Computed values

Q: What does binary-encounter-Bethe (BEB) theory on Hartree-Fock orbitals with an ωB97M-V threshold give for gaseous Ru(CO)2(PMe3) (name: dicarbonyl(trimethylphosphine)ruthenium) (remark: not checked against measurements; Hartree-Fock's electronic state may differ from DFT's)?
A: The 8 eV total electron ionisation (EI) cross-section is 0.446 Å², the 10 eV total electron ionisation (EI) cross-section is 1.27 Å², the 12 eV total electron ionisation (EI) cross-section is 2.49 Å², the 15 eV total electron ionisation (EI) cross-section is 4.45 Å², the 20 eV total electron ionisation (EI) cross-section is 8.94 Å² and the 30 eV total electron ionisation (EI) cross-section is 16.1 Å².

Task: estimate the HSE06 (partly with r2SCAN force constants) + T-matrix and Boltzmann transport result for B on Zn's site in ZnInGaO4 (R3m) (ordered model, charge +1, no free-carrier scattering, averaged over directions) (remark: the same calculation in r2SCAN missed its lab check on dopants that give free carriers; the defect's scattering is probably a little low; the real, disordered material conducts heat much less well).
Answer: concentration of defects at which the phonon thermal conductivity at room temperature falls by 10% 2.2e+19 cm⁻³ and concentration of defects at which the phonon thermal conductivity at room temperature falls by 50% 5.4e+20 cm⁻³

Task: estimate the PBE0-D3(BJ)//ωB97X-D3(BJ) (ωB97X-V for some structures) result for the gas-phase oxidative-addition pathway from Ru(C<sub>6</sub>H<sub>6</sub>) + H<sub>2</sub>O to RuH(C<sub>6</sub>H<sub>6</sub>)(OH) (remark: the same calculation in ωB97M-V missed its lab check on transition metals' reaction enthalpies).
Answer: enthalpy change of the reaction at 298 K -142.5 kJ/mol

Task: estimate the ωB97M-V//ωB97X-D3(BJ) result for the gas-phase silylation TaF5 + SiH2Cl2 → Ta(SiHCl2)F4 + HF (remark: not checked against measurements).
Answer: enthalpy change of the reaction at 298 K 180.0 kJ/mol, reaction Gibbs energy Δ<sub>r</sub>G at 100 °C and 1 bar 179.9 kJ/mol, reaction Gibbs energy Δ<sub>r</sub>G at 200 °C and 1 bar 180.6 kJ/mol, reaction Gibbs energy Δ<sub>r</sub>G at 300 °C and 1 bar 181.3 kJ/mol and reaction Gibbs energy Δ<sub>r</sub>G at 400 °C and 1 bar 182.0 kJ/mol

Task: estimate the HSE06 on r2SCAN+rVV10 geometries result for the tetragonal P42/nmc phase of Hf<sub>0.5</sub>Zr<sub>0.5</sub>O<sub>2</sub> with Si on 6.25% of the cation sublattice and charge-uncompensated vacancies on 3.12% of the O sublattice (cell and ions relaxed to zero stress, single Hf<sub>15</sub>Zr<sub>15</sub>Si<sub>2</sub>O<sub>62</sub> SQS cell) (remark: the same calculation in r2SCAN+rVV10 missed its lab check; the polar phase is strongly distorted; the tetragonal cell is distorted, and is tetragonal only on average).
Answer: relative energy with respect to the ferroelectric Pca2_1 phase -5.4 meV per formula unit

Q: What does HSE give for Ni on Si's site in 4H-SiC (P63mc) (4H polytype, charge +1, spin 1/2, on the hexagonal site of Si, about Cs symmetry)?
A: The summed spin population Σρ(C) is 0.14 electrons, the summed spin population Σρ(Ni) is 0.78 electrons and the summed spin population Σρ(Si) is 0.08 electrons.

Task: estimate the CCSD(T)//ωB97X-D3(BJ) result for the gas-phase dissociation iPrNH2 → CH3CHNH2 + CH3 (parent molecule: isopropylamine) (remark: not checked against measurements).
Answer: BDE at 0 K 3.51 eV

Task: estimate the a mean-field microkinetic model on r2SCAN+rVV10//rev-vdW-DF2 (worse than guessing on published processes) result for thermal ALD of Ru on Ru(0001) from Ru(CO)5, then (CH3)3CNH2 (doses: 10 Pa for 2 s then 100 Pa for 10 s, with 5 s purges) (remark: this model missed its lab check; the model has no sink for the precursor's carbon, so any that stays limits growth; unlimited, CVD-like growth from an endless supply of gas, with solid C favoured; not yet steady).
Answer: net Ru growth per cycle at 100 °C 0.44 atoms/nm²

Task: estimate the RPBE on rescaled rev-vdW-DF2 geometries result for substitutional B at the Co site 0.1 Å below the Co/Si-terminated CoSi(100) surface (remark: the same calculation in rev-vdW-DF2 missed its lab check on pure metals).
Answer: segregation energy relative to the equivalent site 4.3 Å below the surface (negative if this site is favored) -1.87 eV

Task: estimate the r2SCAN+rVV10 result for lanthanum-doped wurtzite AlN (16.7% of cation sites) with dopants only in alternate basal planes (Al<sub>40</sub>La<sub>8</sub>N<sub>48</sub> supercell, zero stress, monodomain) (remark: this method missed its lab check).
Answer: piezoelectric tensor component d<sub>33</sub> 5.0 pm/V, piezoelectric tensor component d<sub>31</sub> -2.5 pm/V, piezoelectric tensor component d<sub>15</sub> -9.1 pm/V and clamped-film piezoelectric coefficient d33,f along c 3.48 pm/V

Task: estimate the r²SCAN result for bismuth on the titanium site (BiTi) in anatase titania (ground-state configuration in each charge state) (remark: not checked against measurements).
Answer: relaxation volume at charge +1, Fermi level at the top of the valence band 12.8 Å³, charge-state +1 relaxation volume, Fermi level pinned to the conduction band edge 12.3 Å³, change in formation energy per unit tensile biaxial strain in the (001) plane for charge state +1 with the Fermi level at the valence band maximum -84 meV/% and formation energy change per unit tensile strain under [100] uniaxial stress, q = +1, E<sub>F</sub> at the valence band maximum -34 meV/%

Q: What does HSE06 on r2SCAN geometries give for Hf-substituted InGaZnO<sub>4</sub> (R3m, 25% of the In sublattice, 3.1×10²¹ cm⁻³) (crystalline, Ga and Zn in distinct layers, ordered neutral dopants, lattice constants fixed at pristine r2SCAN values, SOC neglected) (remark: this method missed its lab check)?
A: The Fermi level relative to the valence band maximum is 4.791 eV, the blue shift of the absorption edge is 1.802 eV, the optical m* for n-type carriers is 0.651 mₑ and the intraband plasma frequency is 2.55 eV.

Task: estimate the r²SCAN result for an O atom (bonded to 3 In and 1 Zn; 2.76 Å from the defect) at interstitial H (charge -1; as a hydroxyl; nearest metals Zn at 2.5 Å, In at 2.5 Å, In at 2.5 Å, In at 2.7 Å and Zn at 2.9 Å) in non-crystalline In–Ga–Zn oxide with [In]:[Ga]:[Zn] = 4:2:3 (remark: such values missed their lab check; a learned potential made the glass; it may ionize in a larger cell; metals trap two of the electrons, and in HSE06 such forms are almost never as stable as charge +1; the sign means little, as η is near 1).
Answer: electric quadrupole coupling constant C_Q of the O-17 nucleus -1.65 MHz and η (EFG) 0.90

Q: What does B2GP-PLYP-D3(BJ)//ωB97X-D3(BJ) give for the gas-phase dissociative ionization e⁻ + CNMe → CH2NC + H⁺ + 2 e⁻ (parent molecule: methyl isocyanide) (remark: this method's mean absolute error is over its lab check's limit)?
A: The thermochemical onset at 0 K is 17.56 eV.

Q: What does r2SCAN on r2SCAN+rVV10 geometries give for one He atom in GeS<sub>2</sub> (amorphous) (at the bottleneck of one simulation cell, centered 2.71 Å from the nearest atom of the unperturbed glass, shortest guest–host contact He···S 2.75 Å) (remark: not checked against measurements; a learned potential made the glass)?
A: The E<sub>a</sub> for permeation (highest transition state on the easiest route through the glass vs. the free gas) is 0.19 eV and the activation energy for diffusion, from the most stable site to the top of the easiest path through the glass is 0.19 eV.

Task: estimate the rev-vdW-DF2 result for CH2CHCCH2 adsorbed on Rh(111).
Answer: minimum bond length from adsorbed-species carbon to surface rhodium 2.01 angstrom, carbon–hydrogen bond length in the adsorbate 1.10 angstrom and max. C-C bond length (adsorbate) 1.47 angstrom